Relaxed structures from a DFT study of Te on C's site at the intrinsic stacking fault on (111) in C (Fd-3m)

They can include metastable forms, forms that only their symmetry keeps from distorting, and reference structures, such as a clean host or a free molecule. Many lattices were held, and may come from another functional. Learned potentials proposed many of the starting structures, and made any amorphous part.

A periodic cell with the fault and a point defect at one site (263 C and 1 Te atoms), relaxed in r2SCAN:
264
Lattice="7.5537 -4.3611 0 0 8.7223 0 0 0 22.6721" pbc="T T T"
Te 7.551 4.175 0.107
C 3.766 -2.155 1.525
C 5.039 0.026 1.523
C 3.789 2.206 1.525
C 6.328 2.223 1.506
C 0.001 4.381 1.517
C 2.517 4.387 1.523
C 1.228 6.584 1.506
C 6.285 -2.146 1.552
C 2.52 0.034 1.552
C 1.271 2.215 1.552
C 5.036 4.396 1.551
C 3.778 -0.698 2.049
C 6.293 -0.692 2.048
C 0.003 0.124 2.018
C 5.047 1.492 2.034
C 1.263 3.669 2.048
C 3.779 3.663 2.049
C 0.001 5.848 2.032
C 2.509 5.853 2.034
C 5.029 -2.873 2.055
C 2.527 1.488 2.055
C 1.275 -0.679 2.18
C 0.002 1.556 2.179
C 6.282 3.682 2.179
C 5.033 -2.867 3.608
C 3.781 -0.693 3.601
C 6.296 -0.682 3.604
C 2.523 1.494 3.608
C 5.04 1.493 3.593
C 1.26 3.679 3.604
C 3.775 3.669 3.601
C 0.001 5.855 3.592
C 2.516 5.854 3.593
C 1.288 -0.693 3.676
C 0.001 1.557 3.686
C 6.269 3.668 3.676
C 2.535 -1.423 4.143
C 5.038 -1.414 4.115
C 3.782 0.763 4.11
C 6.295 0.769 4.108
C 2.518 2.947 4.115
C 5.022 2.938 4.143
C 1.261 5.13 4.108
C 3.774 5.125 4.11
C 0.001 7.302 4.144
C 6.287 -3.579 4.158
C 1.269 0.782 4.158
C 0.001 2.98 4.161
C 6.29 -3.591 5.677
C 2.53 -1.426 5.67
C 5.038 -1.418 5.658
C 1.266 0.77 5.678
C 3.78 0.76 5.655
C 6.295 0.763 5.655
C 2.518 2.943 5.658
C 5.026 2.935 5.67
C 0.001 2.963 5.682
C 1.26 5.124 5.655
C 3.776 5.121 5.655
C 0.001 7.298 5.669
C 3.782 -2.151 6.175
C 6.295 -2.14 6.183
C 0.001 0.035 6.177
C 2.524 0.032 6.176
C 5.038 0.033 6.167
C 1.261 2.222 6.183
C 3.773 2.21 6.175
C 6.292 2.211 6.175
C 0.001 4.404 6.18
C 2.518 4.394 6.167
C 5.031 4.393 6.176
C 1.263 6.572 6.175
C 3.781 -2.158 7.708
C 6.295 -2.152 7.712
C 0.001 0.025 7.709
C 2.522 0.024 7.708
C 5.037 0.025 7.705
C 1.26 2.21 7.712
C 3.774 2.203 7.709
C 6.294 2.204 7.708
C 0.001 4.393 7.712
C 2.518 4.387 7.705
C 5.033 4.385 7.708
C 1.261 6.565 7.708
C 5.037 -2.885 8.221
C 1.261 -0.705 8.218
C 3.779 -0.705 8.218
C 6.295 -0.701 8.221
C 0.001 1.478 8.22
C 2.518 1.476 8.221
C 5.035 1.475 8.218
C 1.259 3.66 8.221
C 3.776 3.656 8.218
C 6.294 3.656 8.218
C 0.001 5.839 8.222
C 2.52 5.837 8.218
C 1.26 -0.713 9.75
C 6.295 3.648 9.75
C 5.036 -2.894 9.751
C 3.778 -0.713 9.75
C 6.295 -0.711 9.752
C 0.001 1.468 9.751
C 2.518 1.467 9.751
C 5.036 1.467 9.75
C 1.26 3.65 9.751
C 3.776 3.648 9.75
C 0 5.83 9.752
C 2.519 5.828 9.75
C 6.295 -3.623 10.266
C 2.519 -1.443 10.265
C 5.036 -1.442 10.266
C 1.259 0.738 10.266
C 3.777 0.738 10.266
C 6.295 0.739 10.267
C 0 2.92 10.266
C 2.518 2.919 10.266
C 5.036 2.918 10.265
C 1.259 5.1 10.266
C 3.777 5.099 10.266
C 0 7.28 10.266
C 6.295 -3.634 11.82
C 2.518 -1.453 11.82
C 5.036 -1.453 11.821
C 1.259 0.728 11.82
C 3.777 0.728 11.82
C 6.295 0.728 11.821
C 0 2.908 11.82
C 2.518 2.908 11.821
C 5.036 2.908 11.82
C 1.259 5.089 11.821
C 3.777 5.089 11.821
C 0 7.27 11.821
C 3.777 -0.729 12.34
C 6.295 -0.729 12.339
C 0 1.451 12.339
C 2.518 1.452 12.34
C 5.036 1.452 12.339
C 1.259 3.632 12.339
C 3.777 3.633 12.34
C 6.295 3.633 12.339
C 0 5.813 12.34
C 2.518 5.813 12.339
C 5.036 5.813 12.34
C 1.259 7.994 12.339
C 3.777 -0.738 13.894
C 6.295 -0.74 13.893
C 0 1.44 13.893
C 2.518 1.442 13.895
C 5.035 1.442 13.894
C 1.259 3.622 13.893
C 3.777 3.623 13.894
C 6.294 3.622 13.894
C 0 5.803 13.895
C 2.518 5.803 13.894
C 5.035 5.803 13.895
C 1.259 7.984 13.894
C 5.036 -1.468 14.409
C 1.259 0.712 14.409
C 3.777 0.713 14.41
C 6.294 0.712 14.408
C 0 2.889 14.406
C 2.518 2.893 14.41
C 5.035 2.894 14.408
C 1.259 5.073 14.408
C 3.776 5.074 14.41
C 6.295 5.073 14.409
C 0 7.255 14.41
C 2.518 7.255 14.408
C 5.035 -1.476 15.942
C 1.259 0.704 15.942
C 3.778 0.705 15.942
C 6.294 0.701 15.938
C 0 2.879 15.934
C 2.519 2.885 15.942
C 5.035 2.886 15.939
C 1.259 5.063 15.938
C 3.776 5.066 15.941
C 6.294 5.065 15.942
C 0 7.246 15.942
C 2.518 7.247 15.939
C 6.293 2.155 16.449
C 0 4.324 16.44
C 1.261 6.516 16.449
C 6.294 -2.208 16.451
C 2.519 -0.024 16.452
C 5.036 -0.025 16.453
C 1.259 2.153 16.451
C 3.779 2.158 16.451
C 2.518 4.336 16.453
C 5.034 4.337 16.452
C 3.774 6.519 16.451
C 0 8.698 16.455
C 6.292 -2.214 17.986
C 2.522 -0.029 17.986
C 5.036 -0.033 17.988
C 1.262 2.147 17.986
C 6.294 2.142 17.979
C 3.782 2.153 17.984
C 0 4.31 17.963
C 2.518 4.328 17.988
C 5.032 4.332 17.986
C 1.26 6.503 17.979
C 3.772 6.514 17.984
C 0 8.691 17.992
C 3.777 -0.757 18.502
C 6.294 -0.769 18.493
C 0 1.422 18.504
C 2.529 1.427 18.491
C 5.037 1.42 18.499
C 1.261 3.592 18.493
C 3.777 3.604 18.502
C 6.29 3.601 18.495
C 0 5.747 18.455
C 2.517 5.781 18.499
C 5.025 5.788 18.491
C 1.264 7.962 18.495
C 3.777 -0.757 20.045
C 6.289 -0.772 20.033
C 0 1.428 20.048
C 2.539 1.43 20.021
C 5.039 1.413 20.038
C 1.265 3.589 20.033
C 3.777 3.604 20.045
C 6.286 3.588 20.028
C 0 5.724 19.955
C 2.516 5.774 20.038
C 5.015 5.791 20.02
C 1.269 7.949 20.028
C 1.292 0.715 20.53
C 6.291 0.663 20.532
C 1.264 5.024 20.532
C 6.262 5.077 20.529
C 0.001 7.145 20.452
C 5.028 -1.482 20.56
C 3.786 0.697 20.561
C 0.001 2.875 20.561
C 2.526 2.879 20.56
C 5.033 2.873 20.555
C 3.768 5.058 20.561
C 2.522 7.234 20.555
C 0.002 6.835 21.86
C 1.452 0.828 22.038
C 6.101 5.192 22.036
C 5.01 -1.451 22.124
C 6.277 0.641 22.092
C 3.815 0.71 22.123
C 0.001 2.886 22.115
C 2.545 2.909 22.124
C 5.042 2.878 22.099
C 1.278 5.002 22.092
C 3.74 5.071 22.123
C 2.514 7.239 22.099
C 6.26 -2.151 22.639
C 2.57 -0.002 22.638
C 5.033 -0.024 22.633
C 6.286 2.058 22.57
C 1.295 2.209 22.64
C 3.792 2.17 22.64
C 0.001 4.325 22.627
C 2.522 4.336 22.633
C 4.985 4.36 22.638
C 1.27 6.419 22.569
C 3.764 6.531 22.639

A periodic cell with the fault and a point defect at one site (263 C and 1 Te atoms), relaxed in r2SCAN:
264
Lattice="7.5537 -4.3611 0 0 8.7223 0 0 0 22.6721" pbc="T T T"
Te 0.164 0.093 0.104
C 6.266 -2.196 1.549
C 2.467 0.007 1.504
C 5.014 -0.01 1.52
C 7.539 -0.022 1.522
C 1.24 2.133 1.503
C 3.762 2.172 1.514
C 6.272 2.155 1.549
C 2.499 4.347 1.52
C 5.003 4.354 1.549
C 1.231 6.525 1.549
C 3.751 6.54 1.522
C 3.741 -0.737 2.031
C 6.272 -0.741 2.046
C 2.491 1.438 2.03
C 5.009 1.435 2.045
C 1.233 3.608 2.031
C 3.747 3.621 2.045
C 7.448 4.301 2.016
C 2.494 5.802 2.046
C 7.53 1.43 2.052
C 5.004 5.806 2.053
C 7.507 -2.917 2.177
C 6.208 3.584 2.176
C 1.227 7.96 2.177
C 3.743 -0.743 3.591
C 6.266 -0.74 3.598
C 2.485 1.435 3.589
C 4.999 1.432 3.602
C 7.523 1.431 3.606
C 1.228 3.613 3.59
C 3.74 3.613 3.602
C 2.492 5.796 3.598
C 5.001 5.799 3.606
C 7.513 -2.899 3.673
C 6.207 3.584 3.683
C 1.245 7.956 3.673
C 5.004 -1.467 4.108
C 7.522 -1.454 4.14
C 1.232 0.711 4.141
C 3.743 0.707 4.106
C 6.262 0.709 4.112
C 2.483 2.888 4.106
C 1.231 5.067 4.108
C 3.745 5.069 4.112
C 2.501 7.241 4.14
C 4.975 2.873 4.159
C 7.512 2.873 4.155
C 6.244 5.069 4.156
C 5.009 -1.467 5.652
C 7.526 -1.456 5.668
C 1.236 0.713 5.667
C 3.748 0.71 5.652
C 6.266 0.711 5.656
C 2.488 2.891 5.652
C 4.99 2.881 5.68
C 7.521 2.882 5.675
C 1.234 5.071 5.652
C 3.749 5.071 5.656
C 6.256 5.073 5.675
C 2.502 7.246 5.668
C 6.267 -2.191 6.173
C 2.496 -0.017 6.172
C 5.009 -0.015 6.164
C 7.528 -0.01 6.173
C 1.233 2.17 6.172
C 3.742 2.161 6.177
C 6.262 2.161 6.18
C 2.492 4.345 6.165
C 5.002 4.343 6.18
C 7.525 4.345 6.175
C 1.236 6.523 6.173
C 3.756 6.525 6.173
C 6.275 -2.189 7.706
C 2.5 -0.012 7.706
C 5.016 -0.011 7.703
C 7.535 -0.007 7.706
C 1.24 2.171 7.705
C 3.751 2.166 7.709
C 6.272 2.166 7.71
C 2.499 4.349 7.703
C 5.012 4.349 7.71
C 7.534 4.35 7.706
C 1.242 6.528 7.706
C 3.761 6.529 7.706
C 7.536 -2.916 8.215
C 3.761 -0.737 8.216
C 6.277 -0.735 8.215
C 2.499 1.443 8.219
C 5.016 1.442 8.218
C 7.537 1.444 8.218
C 1.242 3.626 8.216
C 3.757 3.623 8.218
C 6.276 3.623 8.217
C 2.502 5.804 8.215
C 5.019 5.805 8.218
C 1.243 7.985 8.215
C 7.544 -2.912 9.747
C 3.768 -0.733 9.748
C 6.285 -0.731 9.748
C 2.507 1.447 9.75
C 5.025 1.447 9.749
C 7.545 1.448 9.749
C 1.25 3.629 9.748
C 3.766 3.628 9.749
C 6.285 3.628 9.748
C 2.509 5.809 9.748
C 5.027 5.809 9.749
C 1.25 7.989 9.747
C 5.029 -1.458 10.263
C 7.546 -1.457 10.262
C 1.251 0.722 10.263
C 3.769 0.722 10.264
C 6.287 0.723 10.263
C 2.51 2.903 10.264
C 5.028 2.903 10.263
C 7.547 2.903 10.263
C 1.252 5.084 10.263
C 3.77 5.083 10.263
C 6.287 5.084 10.263
C 2.511 7.264 10.262
C 6.297 -3.633 11.818
C 2.52 -1.453 11.818
C 5.038 -1.453 11.818
C 1.26 0.727 11.818
C 3.778 0.727 11.819
C 6.296 0.728 11.818
C 0.002 2.908 11.818
C 2.519 2.908 11.819
C 5.038 2.908 11.818
C 1.261 5.089 11.818
C 3.779 5.089 11.818
C 0.002 7.269 11.818
C 5.04 -2.905 12.337
C 1.263 -0.725 12.337
C 3.781 -0.725 12.337
C 6.299 -0.725 12.337
C 0.004 1.456 12.337
C 2.521 1.455 12.337
C 5.04 1.456 12.337
C 1.263 3.636 12.337
C 3.781 3.636 12.337
C 6.3 3.637 12.336
C 0.004 5.817 12.337
C 2.522 5.817 12.337
C 5.049 -2.9 13.892
C 1.271 -0.72 13.891
C 3.789 -0.72 13.891
C 6.307 -0.72 13.891
C 0.013 1.461 13.891
C 2.53 1.461 13.892
C 5.049 1.461 13.891
C 1.271 3.641 13.891
C 3.79 3.642 13.891
C 6.309 3.642 13.89
C 0.013 5.822 13.892
C 2.53 5.821 13.892
C 6.31 -3.626 14.407
C 2.532 -1.446 14.406
C 5.05 -1.445 14.407
C 1.273 0.735 14.407
C 3.793 0.735 14.406
C 6.31 0.735 14.407
C 0.014 2.915 14.406
C 2.533 2.916 14.406
C 5.054 2.917 14.403
C 1.274 5.096 14.407
C 3.792 5.096 14.407
C 0.015 7.277 14.407
C 6.317 -3.621 15.939
C 2.539 -1.442 15.936
C 5.056 -1.441 15.939
C 1.281 0.739 15.94
C 3.802 0.74 15.936
C 6.317 0.738 15.939
C 0.021 2.919 15.936
C 2.542 2.921 15.936
C 5.063 2.922 15.931
C 1.281 5.099 15.939
C 3.799 5.101 15.939
C 0.023 7.281 15.939
C 3.797 -2.166 16.448
C 6.317 -2.166 16.449
C 2.543 0.012 16.446
C 5.06 0.013 16.45
C 1.283 2.196 16.446
C 3.811 2.2 16.437
C 6.321 2.195 16.448
C 0.023 4.371 16.448
C 2.542 4.375 16.45
C 5.062 4.376 16.448
C 1.283 6.553 16.449
C 0.024 0.013 16.452
C 3.801 -2.162 17.981
C 6.32 -2.162 17.983
C 0.029 0.016 17.989
C 2.554 0.019 17.976
C 5.067 0.017 17.985
C 1.294 2.202 17.976
C 3.823 2.207 17.96
C 6.327 2.195 17.983
C 0.028 4.372 17.981
C 2.548 4.379 17.985
C 5.066 4.381 17.983
C 1.288 6.554 17.983
C 5.055 -2.884 18.489
C 1.293 -0.714 18.493
C 3.808 -0.709 18.496
C 6.323 -0.711 18.5
C 0.029 1.476 18.492
C 2.579 1.488 18.452
C 5.075 1.474 18.49
C 1.291 3.651 18.496
C 3.815 3.657 18.49
C 6.325 3.651 18.501
C 0.031 5.819 18.489
C 2.546 5.831 18.5
C 5.048 -2.877 20.018
C 1.306 -0.711 20.025
C 3.813 -0.704 20.035
C 6.323 -0.711 20.042
C 0.038 1.486 20.025
C 2.598 1.5 19.952
C 5.08 1.472 20.03
C 6.319 3.648 20.045
C 1.297 3.653 20.035
C 3.815 3.663 20.03
C 0.033 5.809 20.017
C 2.546 5.83 20.042
C 1.368 0.789 20.449
C 6.29 -3.599 20.527
C 3.837 0.756 20.529
C 2.573 2.944 20.529
C 0.029 7.246 20.526
C 2.552 -1.438 20.553
C 5.06 -1.43 20.558
C 6.325 0.735 20.557
C 0.031 2.928 20.553
C 5.066 2.924 20.558
C 1.292 5.096 20.558
C 3.8 5.11 20.557
C 1.636 0.945 21.858
C 6.112 -3.517 22.035
C 0.01 7.05 22.034
C 2.543 -1.434 22.097
C 5.033 -1.412 22.121
C 6.308 0.703 22.121
C 3.862 0.755 22.089
C 0.03 2.919 22.097
C 5.057 2.919 22.113
C 2.585 2.967 22.089
C 1.294 5.065 22.121
C 3.764 5.111 22.121
C 3.781 -2.162 22.637
C 6.272 -2.134 22.635
C 5.061 0.01 22.63
C 2.631 0.054 22.567
C 6.29 2.137 22.636
C 3.81 2.2 22.625
C 1.363 2.252 22.567
C 0.018 4.355 22.637
C 2.54 4.377 22.63
C 4.996 4.378 22.637
C 1.288 6.498 22.635

A periodic cell with the fault and a point defect at one site (263 C and 1 Te atoms), relaxed in r2SCAN:
264
Lattice="7.5537 -4.3611 0 0 8.7223 0 0 0 22.6721" pbc="T T T"
C 3.763 -2.174 1.525
C 6.273 -2.171 1.529
C 2.539 0.013 1.529
C 5.036 -0.001 1.526
C 1.282 2.19 1.529
C 3.791 2.188 1.525
C 6.297 2.155 1.529
C 0.001 4.344 1.525
C 2.518 4.36 1.526
C 5.016 4.374 1.529
C 1.258 6.516 1.529
C 0.001 -0.001 1.705
C 3.78 -0.725 2.046
C 6.292 -0.727 2.046
C 5.038 1.449 2.046
C 2.531 1.46 2.044
C 1.263 3.634 2.046
C 3.775 3.636 2.047
C 0.001 5.799 2.044
C 2.517 5.81 2.046
C 5.024 5.821 2.044
C 1.279 -0.739 2.07
C 0 1.475 2.07
C 6.276 3.622 2.07
C 5.031 -2.906 3.587
C 1.276 -0.738 3.602
C 3.779 -0.728 3.589
C 6.294 -0.726 3.589
C 0 1.472 3.602
C 2.523 1.456 3.587
C 5.035 1.451 3.589
C 1.26 3.635 3.589
C 3.775 3.633 3.589
C 6.278 3.623 3.602
C 0 5.808 3.587
C 2.519 5.812 3.589
C 2.526 -1.459 4.111
C 5.036 -1.454 4.102
C 1.264 0.729 4.102
C 3.778 0.726 4.102
C 6.294 0.725 4.102
C 0 2.915 4.111
C 2.518 2.908 4.102
C 5.029 2.902 4.111
C 1.26 5.086 4.102
C 3.776 5.087 4.102
C 6.291 5.089 4.102
C 0 7.262 4.102
C 6.294 -3.634 5.641
C 2.522 -1.457 5.646
C 5.036 -1.454 5.642
C 1.261 0.727 5.641
C 3.777 0.726 5.642
C 6.295 0.726 5.642
C 0 2.911 5.646
C 2.518 2.907 5.642
C 5.032 2.904 5.646
C 1.26 5.087 5.642
C 3.777 5.087 5.642
C 0 7.266 5.641
C 3.779 -2.182 6.157
C 6.295 -2.18 6.155
C 0 -0.001 6.152
C 2.519 -0.001 6.155
C 5.036 -0.001 6.155
C 1.26 2.181 6.155
C 3.776 2.179 6.157
C 6.294 2.179 6.155
C 0 4.362 6.157
C 2.518 4.36 6.155
C 5.035 4.36 6.155
C 1.26 6.54 6.155
C 3.778 -2.182 7.695
C 6.295 -2.182 7.693
C 0 -0.001 7.692
C 2.519 -0.001 7.694
C 5.036 -0.001 7.694
C 1.26 2.18 7.694
C 3.776 2.179 7.695
C 6.295 2.179 7.694
C 0 4.361 7.695
C 2.518 4.36 7.694
C 5.036 4.36 7.694
C 1.259 6.541 7.694
C 1.259 -0.728 8.206
C 3.777 -0.728 8.207
C 6.295 -0.728 8.207
C 0 1.453 8.206
C 2.518 1.453 8.207
C 5.036 1.452 8.207
C 1.259 3.633 8.207
C 3.777 3.633 8.207
C 6.295 3.633 8.206
C 0 5.814 8.207
C 2.518 5.814 8.207
C 5.036 5.813 8.207
C 5.037 -2.909 9.744
C 1.259 -0.728 9.743
C 3.777 -0.728 9.743
C 6.295 -0.728 9.743
C 0 1.453 9.743
C 2.518 1.453 9.743
C 5.036 1.453 9.743
C 1.259 3.633 9.743
C 3.777 3.633 9.743
C 6.295 3.633 9.743
C 0 5.814 9.744
C 2.518 5.814 9.743
C 6.295 -3.635 10.26
C 2.518 -1.454 10.26
C 5.036 -1.455 10.26
C 1.259 0.726 10.26
C 3.777 0.726 10.26
C 6.295 0.726 10.26
C 0 2.907 10.26
C 2.518 2.906 10.26
C 5.036 2.907 10.26
C 1.259 5.087 10.26
C 3.777 5.087 10.26
C 0.001 7.268 10.26
C 6.295 -3.635 11.82
C 2.518 -1.455 11.82
C 5.036 -1.455 11.82
C 1.259 0.726 11.82
C 3.777 0.726 11.82
C 6.295 0.726 11.82
C 0 2.906 11.82
C 2.518 2.906 11.82
C 5.036 2.907 11.82
C 1.259 5.087 11.82
C 3.777 5.087 11.82
C 0 7.268 11.82
C 5.036 -2.909 12.341
C 1.259 -0.728 12.34
C 3.777 -0.728 12.34
C 6.295 -0.728 12.34
C 0.001 1.452 12.34
C 2.518 1.453 12.341
C 5.036 1.453 12.34
C 1.259 3.633 12.34
C 3.777 3.633 12.341
C 6.295 3.633 12.34
C 0 5.814 12.341
C 2.518 5.814 12.34
C 5.036 -2.909 13.901
C 1.259 -0.727 13.9
C 3.777 -0.728 13.9
C 6.295 -0.728 13.9
C 0 1.452 13.9
C 2.518 1.453 13.901
C 5.037 1.453 13.9
C 1.259 3.633 13.9
C 3.778 3.633 13.9
C 6.296 3.634 13.9
C 0 5.814 13.901
C 2.518 5.814 13.9
C 6.296 -3.636 14.418
C 2.517 -1.454 14.416
C 5.036 -1.455 14.417
C 1.259 0.726 14.418
C 3.778 0.726 14.417
C 6.295 0.726 14.417
C 0.001 2.905 14.416
C 2.518 2.906 14.417
C 5.038 2.907 14.416
C 1.259 5.087 14.417
C 3.777 5.087 14.417
C 0.001 7.268 14.418
C 6.296 -3.636 15.956
C 2.516 -1.453 15.951
C 5.035 -1.454 15.953
C 1.259 0.725 15.956
C 3.778 0.727 15.953
C 6.296 0.725 15.953
C 0.001 2.903 15.951
C 2.52 2.907 15.953
C 5.039 2.908 15.951
C 1.259 5.086 15.953
C 3.776 5.088 15.953
C 0.001 7.268 15.956
C 3.772 -2.178 16.461
C 6.295 -2.182 16.467
C 0.001 -0.001 16.473
C 2.518 -0.001 16.467
C 5.036 -0.001 16.467
C 1.26 2.179 16.467
C 3.783 2.183 16.461
C 6.296 2.18 16.467
C 0.001 4.353 16.461
C 2.518 4.36 16.467
C 5.037 4.36 16.467
C 1.259 6.541 16.467
C 3.767 -2.176 17.994
C 6.292 -2.182 18.006
C 0.001 -0.001 18.019
C 2.52 0.003 18.006
C 5.037 -0.001 18.005
C 1.264 2.179 18.006
C 3.788 2.185 17.994
C 6.298 2.176 18.006
C 0.001 4.348 17.994
C 2.519 4.36 18.005
C 5.035 4.364 18.006
C 1.257 6.537 18.006
C 5.016 -2.896 18.501
C 1.26 -0.728 18.527
C 3.774 -0.723 18.517
C 6.293 -0.734 18.517
C 0.001 1.453 18.527
C 2.54 1.465 18.501
C 5.043 1.454 18.517
C 1.262 3.627 18.517
C 3.782 3.638 18.517
C 6.295 3.633 18.527
C 0.001 5.789 18.501
C 2.513 5.815 18.517
C 4.982 -2.877 20.021
C 2.573 1.484 20.021
C 0.001 5.751 20.021
C 1.269 -0.733 20.081
C 3.774 -0.716 20.06
C 6.287 -0.737 20.06
C 5.049 1.45 20.06
C 0.001 1.463 20.081
C 1.268 3.624 20.06
C 3.781 3.645 20.06
C 6.287 3.628 20.081
C 2.506 5.811 20.06
C 6.215 -3.589 20.549
C 1.34 0.772 20.549
C 0.001 7.175 20.549
C 2.518 -1.455 20.581
C 5.013 -1.44 20.569
C 3.802 0.738 20.569
C 6.294 0.698 20.569
C 0.001 2.906 20.582
C 2.542 2.921 20.569
C 5.037 2.907 20.582
C 1.261 5.059 20.569
C 3.753 5.1 20.569
C 5.926 -3.422 22.072
C 2.509 -1.449 22.124
C 4.987 -1.403 22.13
C 3.846 0.742 22.13
C 6.275 0.658 22.13
C 1.628 0.938 22.072
C 0.001 2.896 22.124
C 5.045 2.912 22.124
C 2.567 2.958 22.13
C 1.28 5.019 22.13
C 3.709 5.103 22.13
C 0.001 6.841 22.072
Te 0 8.721 22.405
C 3.746 -2.164 22.646
C 6.205 -2.108 22.649
C 2.627 0.04 22.649
C 5.036 -0.001 22.644
C 6.277 2.065 22.649
C 3.808 2.197 22.646
C 1.349 2.253 22.649
C 0.001 4.324 22.646
C 2.518 4.36 22.644
C 4.928 4.401 22.649
C 1.278 6.426 22.649
